{"formula": "Bi2CuSbSe5", "sg": "Cmc21", "xc": "r²SCAN+rVV10", "computed electronic band gap [eV]": 0.43}
{"formula": "BaFS2Sb", "sg": "P4/nmm", "xc": "DFT-HSE06", "computed electronic band gap [eV]": 0.70}
{"formula": "Sr7Hf(BO3)6", "sg": "R-3", "xc": "GW (G₀W₀@r²SCAN)", "computed electronic band gap [eV]": 7.31}
{"formula": "Al2B2O7Sr", "sg": "R-3c", "xc": "DFT-HSE06", "computed electronic band gap [eV]": 6.42}
{"formula": "O7Ra3Tc2", "sg": "I4/mmm", "xc": "DFT-r2SCAN", "computed electronic band gap [eV]": 1.42}
{"formula": "Bi2Te3-type In2Te3", "sg": "R-3m", "xc": "DFT-HSE06", "computed electronic band gap [eV]": 0.00, "lab value": "In2Te3 (α, F-43m): band gap 1.12 eV (thermal gap, Hall effect)"}
{"formula": "CErN2O2Y", "sg": "P3m1", "xc": "DFT-HSE06", "remark": "4f levels left out", "computed electronic band gap [eV]": 5.22}
{"formula": "CoS8Zr4", "sg": "C2/m", "xc": "DFT-r2SCAN", "computed electronic band gap [eV]": 0.00}
{"formula": "AsSc8Se3Te4", "sg": "R-3m", "xc": "DFT-r2SCAN", "computed electronic band gap [eV]": 0.00}
{"formula": "GeRb2S3", "sg": "C2/m", "xc": "r²SCAN+rVV10", "computed electronic band gap [eV]": 2.63}
{"formula": "YPd5As", "sg": "P4/mmm", "xc": "DFT-HSE06", "computed electronic band gap [eV]": 0.00}
{"formula": "AgS3SnY", "sg": "C2/m", "xc": "DFT-HSE06", "computed electronic band gap [eV]": 1.50}
{"formula": "SrCa3Hf4O12", "sg": "Pm", "xc": "DFT-HSE06", "computed electronic band gap [eV]": 6.07}
{"formula": "Mn3PdPt12", "sg": "P4/mmm", "xc": "DFT-r2SCAN", "computed electronic band gap [eV]": 0.00}
{"formula": "PuTe2Tl", "sg": "R-3m", "xc": "DFT-HSE06", "computed electronic band gap [eV]": 1.23}
{"formula": "wendwilsonite (Ca2Mg(AsO4)2·2H2O)", "xc": "DFT-r2SCAN", "computed electronic band gap [eV]": 4.95}